Computed values

## pristine CoSi2(111) terminated by a complete Si–Co–Si triple layer, surface Si atom (bonded to 3 Co and Si, and to N of the adsorbate; 0.1 Å above the adsorbate-free surface's top heavy atom) beside intact adsorbed Zr(NEtMe)4, surface coverage 0.91 nm⁻²
r2SCAN+rVV10 results
smallest bonded Si–Co distance: 2.27 angstrom
maximum Si–Co bond length: 2.30 angstrom
Si–Si bond length: 2.61 angstrom
Si(surface)-N(adsorbate) bond distance: 1.87 angstrom